Computed values

Q: What does hybrid DFT (HSE06) give for Cu on Hf's site in HfSiO4 in I41/amd (net spin 1 μB at charge -2 and 0 μB at charge -3)?
A: The configuration coordinate displacement ΔQ for the -2/-3 transition is 2.15 amu^½ Å and the ΔR_max between charge states -2 and -3 is 0.12 angstrom.

Task: estimate the DFT (r2SCAN) result for an In atom (with a share of the trapped electrons; neighbours O at 2.05, 2.20, 2.39 and 2.41 Å; nearest metal In at 2.88 Å; 1.31 Å from the defect) at an O vacancy (charge 0; the missing O was bonded to 2 In and 2 Zn; nearest metals In at 1.3 Å, Zn at 2.1 Å, In at 2.4 Å, Zn at 3.1 Å and Zn at 3.1 Å) in amorphous mixed oxide of indium, gallium and zinc in the atomic proportions 2:1:3 (remark: such values missed their lab check, which had only other elements; a learned potential made the glass; the sign means little, as η is near 1).
Answer: ¹¹⁵In NQCC (C_Q) -287 MHz and ηQ 0.97

Q: What does hybrid DFT (HSE06) give for H_i point defect near the interface of a-Y2O3 on a-SiO2 (3.8 Å into the amorphous Y2O3 from interface 1, bonded to 1 O at charge +2, bonded to 3 Y at charge -1, Fermi level at the VBM of amorphous Y2O3, against H2 molecules) (remark: one site in one model; includes a wider rearrangement of the stack; a charge may be bound only by the small cell; its depth differs with its charge; not checked against measurements)?
A: The formation energy of the defect with charge q = +2 is -4.00 eV.

Q: What does hybrid DFT (HSE06) give for an added C atom (bonded to 3 O at 1.24 to 1.32 Å; 1.6 Å into the amorphous InGaZn4O7 from the interface) at C on O's site with added H (charge +7; 2.8 Å into the amorphous InGaZn4O7 from the interface) in a stack of amorphous Al2O3 on amorphous InGaZn4O7 (remark: one small model of the interface; includes a wider rearrangement of the stack; an unsure alignment; atoms move off their sites)?
A: The ground-state intrinsic atomic orbital (IAO) charge on the carbon atom is 0.71 e.

Q: What does PBEsol ΔSCF on r2SCAN geometries give for La on Hf's site next to Ti on Hf's site in HfZrO4 in Pc (polar orthorhombic phase, Hf and Zr in alternate (001) planes, charge -1, atom: O with 1 Hf at 2.05 Å, 2 Zr at 2.08 to 2.15 Å and 1 Ti at 2.58 Å, 2.6 Å from the defect) (remark: such values missed their lab check)?
A: The O 1s core-level shift relative to the same site in the perfect crystal is -0.56 eV and the O 1s BE shift referenced to the mean over O sites in the pristine host is -0.33 eV.

Task: estimate the rev-vdW-DF2 result for acac dissociation from adsorbed Ir(acac)(CO)2 into Ir(CO)2* + acac* on Zn-precovered Ir(111) (15.5 Zn/nm²) (1.61 nm² cell, acac: acetylacetonate) (remark: this method missed its lab check on clean surfaces' barriers; DFT didn't follow the whole path).
Answer: barrier height from the adsorbed reactant to the transition state 0.75 eV and transition-state level on the energy profile, with the gas-phase reactant as zero -0.12 eV

Task: estimate the hybrid DFT (HSE06) result for near-interface C_O plus H in an a-Al2O3/a-InGa3Zn2O8 stack (5.9 Å into the amorphous InGa3Zn2O8 from interface 1) (remark: one site in one model; the passivant doesn't stay bonded at the defect; its depth differs with its charge).
Answer: total spin magnetization in charge state +7 0.00 Bohr magnetons

Q: What does a mean-field microkinetic model on optB88-vdW//rev-vdW-DF2 (worse than guessing on published processes) give for thermal ALD of Ni2Al3 on Al-terminated Ni2Al3(10-11) using Ni(CH2CHCH2)2, Al(CH3)3 and H2 in sequence (doses: 10 Pa for 2 s then 100 Pa for 10 s then 100 Pa for 10 s, with 5 s purges) (remark: this model missed its lab check; growth from the precursor alone may be false; the precursor already loosens a ligand as it lands; the model has no sink for the precursor's carbon, so any that stays limits growth; growth, with solid C favoured; the co-reactant alone keeps depositing its own metal)?
A: The net Al GPC at 400 °C is 7.3 atoms/nm² and the net Ni GPC at 400 °C is 4.4 atoms/nm².

Task: estimate the DLPNO-CCSD(T)/CBS//B3LYP-D4 plus ωB97M-V/SMD solvation result for the aqueous cleavage of the Si-N bond of SiCl(OH)2-NHSiH3 (a cluster model of nitride with leftover Cl) by F⁻ (3 further explicit waters, etchant at 1 mol/L, associative path) (remark: this method missed its lab check; the change with temperature is unreliable; ωB97M-V's Si-N barriers are far below those from measured etch rates).
Answer: base-10 logarithm of the per-bond Eyring rate in s⁻¹ at 80 °C and an etchant concentration of 1 mol L⁻¹ 0.1

Task: estimate the DFT (r2SCAN) result for Ni_Ti in rutile (titanium dioxide) (net spin 0 μB at charge 0 and 1 μB at charge -1) (remark: the same atoms are lower as another defect; the spin is unsure; a lower electronic state was found; depends on the cell's size; such barriers missed their lab check, and real ones can be far lower).
Answer: Marcus-theory energy barrier to electron capture, initial charge 0 0.35 eV

Q: What does LC-ωPBE-D3(BJ)/SMD//B3LYP-D4 give for the NH3-promoted aqueous-phase hydrolysis of the Si-Ge linkage in the Si(GeH3)3-GeH3 cluster representing SiGe (3 further explicit waters, etchant at 1 mol/L, associative path) (remark: this method missed its lab check)?
A: The free energy of the product complex with respect to the isolated reactants at 25 °C is -9.6 kJ mol⁻¹.

Task: estimate the DFT (r2SCAN) result for an O atom (bonded to 3 In at 2.07 to 2.11 Å) (the higher in coupling of 2 such) in In2O3 with an amorphous structure (defect-free, quenched sample 7) (remark: such values missed their lab check; a learned potential made the glass).
Answer: ¹⁷O quadrupole coupling constant (C_Q) 4.79 MHz and ηQ 0.41

Task: estimate the ωB97M-V/C-PCM//B3LYP-D4 result for SiF3-Si(SiH3)(GeH3)2 as a SiGe cluster model, Si-Si bond oxidized by HO2⁻(aq) (3 further explicit waters, etchant at 1 mol/L, multistep oxidation) (remark: this method missed its lab check).
Answer: free energy of the pre-reaction complex with respect to the isolated reactants at 25 °C 19.3 kJ mol⁻¹, ΔG of the adduct intermediate with respect to the separate reactants at 25 °C -65.0 kJ mol⁻¹, ΔG‡ of TS2 for Si–O formation with Si–Si cleavage, O–O cleavage and H transfer at 25 °C, measured from the separated reactants -27.9 kJ mol⁻¹ and free energy of the product complex with respect to the isolated reactants at 25 °C -583.0 kJ mol⁻¹

Task: estimate the ωB97M-V//r2SCAN+rVV10 result for N2H4 on hydroxylated monoclinic HfO2(001) with 7.6 bridging OH per nm² (coverage 0.95 per nm², intact) (remark: not checked against measurements).
Answer: E_ads (negative for stable adsorption) -1.44 eV

Task: estimate the binary-encounter-Bethe (BEB) theory on G0W0 levels//ωB97X-D3(BJ) result for gaseous RhF5 (name: rhodium pentafluoride) (remark: not checked against measurements).
Answer: total ionisation cross section σ_ion for 200 eV electrons 9.74 Å², total ionisation cross section σ_ion for 500 eV electrons 6.53 Å² and total ionisation cross section σ_ion for 1000 eV electrons 4.18 Å²

Q: What does rev-vdW-DF2 give for CH3CH(CH3)NH2 on the mixed cobalt/silicon-terminated CoSi2 (110) surface (remark: this method missed its lab check on binding energies)?
A: The harmonic ΔG_ads at 200 °C, 10 Pa is 0.03 eV, the harmonic ΔG_ads at 300 °C, 10 Pa is 0.29 eV and the harmonic ΔG_ads at 400 °C, 10 Pa is 0.54 eV.